compound & space group & theory & energy gap at the r²SCAN level with spin–orbit interaction [eV] \\
\hline
mercury tin arsenide (HgSnAs2) & I-42d, #122 & r2SCAN with spin-orbit coupling & 0.03 \\